At the r2SCAN+rVV10 level, the band of the N-H stretch of hydrogen-bonded NH2 bonded to Al (3 modes per cell) on AlN(0001) covered by 3/4 ML NH2 + 1/4 ML NH3 at Al atop sites (1.0 nm² cell) (remark: the slab has an unscreened polarization field) shows a lowest harmonic frequency in the band of 3389 1/cm and a highest harmonic frequency in the band of 3394 1/cm.
At the r2SCAN+rVV10 level, the band of the Si-O stretch of OH bonded to Si (mixed with the motion of the slab's own bonds; the lower in wavenumber of 2 such; 5 modes per cell) on α-quartz SiO2(10-10) with 7.6 vicinal silanols per nm² (1.3 nm² cell) (remark: such values missed their lab check in r2SCAN+rVV10) shows a lowest harmonic frequency in the band of 897 1/cm and a highest harmonic frequency in the band of 919 1/cm.
At the r2SCAN+rVV10 level, the band of the torsion of CH3 bonded to N (mixed with the skeletal bend at Hf bonded to three N and Si; motion of the slab's own bonds; 4 modes per cell) at the reacting site after the step Si-H* + Hf(NMe2)4 → Si-Hf(NMe2)3* + HNMe2 on H-passivated Si0.5Ge0.5(100)-2×1 surface with one H atom per dimer atom (1.2 nm² cell) (remark: one random arrangement of the alloy; the product may have lower forms) shows a lowest harmonic frequency in the band of 300 1/cm, a highest harmonic frequency in the band of 334 1/cm, a harmonic vibrational frequency for an electric field normal to the surface of 313 1/cm and a harmonic IR band position for light polarized parallel to the surface of 319 1/cm.
According to r2SCAN+rVV10, the band of the bend of OH bonded to two Al (the higher in wavenumber of 2 such; 21 modes per cell) on hydroxylated α-Al2O3(0001), with 15.3 bridging OH per nm² (1.4 nm² cell) (remark: such values missed their lab check in r2SCAN+rVV10) has a lowest harmonic frequency in the band of 891 1/cm, a highest harmonic frequency in the band of 987 1/cm, a harmonic vibrational frequency for an electric field normal to the surface of 949 1/cm and a harmonic IR band position for light polarized parallel to the surface of 926 1/cm.
At the r2SCAN+rVV10 level, the band of the N-C stretch of CH2 bonded to C and N (mixed with the N-C stretch of CH3 bonded to N; skeletal bend at Hf bonded to three N and Si; the higher in wavenumber of 2 such; 3 modes per cell) at the reacting site after the step Si-H* + Hf(NEtMe)4 → Si-Hf(NEtMe)3* + HNEtMe on Si(100)-(2×1):H with one H bonded to each Si of every dimer (1.2 nm² cell) (remark: the product may have lower forms) shows a lowest harmonic frequency in the band of 1175 1/cm and a highest harmonic frequency in the band of 1194 1/cm.
According to r2SCAN+rVV10, the band of the Ga-N stretch of NH2 bonded to Ga (mixed with the antisymmetric Ga-N stretch of NH bonded to three Ga; skeletal bend at NH bonded to three Ga; 6 modes per cell) on GaN(10-10), with one NH2 on each top Ga and one H on each top N (1.0 nm² cell) has a lowest harmonic frequency in the band of 585 1/cm and a highest harmonic frequency in the band of 616 1/cm.
According to r2SCAN+rVV10, the band of the symmetric N-C stretch of CH3 bonded to N (mixed with the rock of CH3 bonded to N; 2 modes per cell) at the reacting site after the step N-H* + HfCp(NMe2)3 → N-Hf(C5H5)(NMe2)2* + HNMe2 on β-Si3N4(0001) functionalized with NH2 at 6.0/nm² and NH at 6.0/nm² (1.5 nm² cell) (remark: such values missed their lab check in r2SCAN+rVV10; the product may have lower forms) has a lowest harmonic frequency in the band of 962 1/cm, a highest harmonic frequency in the band of 977 1/cm, a harmonic vibrational frequency for an electric field normal to the surface of 973 1/cm and a harmonic IR band position for light polarized parallel to the surface of 968 1/cm.
At the r2SCAN+rVV10 level, the band of the rock of CH3 bonded to N (the higher in wavenumber of 2 such; 3 modes per cell) at the reacting site after the step O-H* + Hf(NEtMe)4 → O-Hf(NEtMe)3* + HNEtMe on Ge(100)-(2×1) with 0.5 ML OH and 0.5 ML H (one of each on every dimer, OH all on one side of the row) (1.3 nm² cell) (remark: the product may have lower forms) shows a lowest harmonic frequency in the band of 1230 1/cm and a highest harmonic frequency in the band of 1255 1/cm.
At the r2SCAN+rVV10 level, the band of the antisymmetric C-H stretch of CH3 bonded to Si (6 modes per cell) at the reacting site after the step O-H* + SiMe3(NMe2) → O-SiMe3* + HNMe2 on hydroxylated wurtzite ZnO(0001), with 5.6 bridging OH per nm² (1.1 nm² cell) (remark: such values missed their lab check in r2SCAN+rVV10; the slab has an unscreened polarization field; the product may have lower forms) shows a lowest harmonic frequency in the band of 3056 1/cm, a highest harmonic frequency in the band of 3094 1/cm, a harmonic vibrational frequency for an electric field normal to the surface of 3084 1/cm and a harmonic IR band position for light polarized parallel to the surface of 3078 1/cm.
At the r2SCAN+rVV10 level, the band of the antisymmetric deformation of CH3 bonded to N (mixed with the umbrella of CH3 bonded to N; the higher in wavenumber of 2 such; 15 modes per cell) at the reacting site after the step Hf(NMe2)4 → Hf(NMe2)3* + NMe2* on pristine Ru(0001) (1.0 nm² cell) (remark: such values missed their lab check in r2SCAN+rVV10; the product may have lower forms) shows a lowest harmonic frequency in the band of 1412 1/cm and a highest harmonic frequency in the band of 1500 1/cm.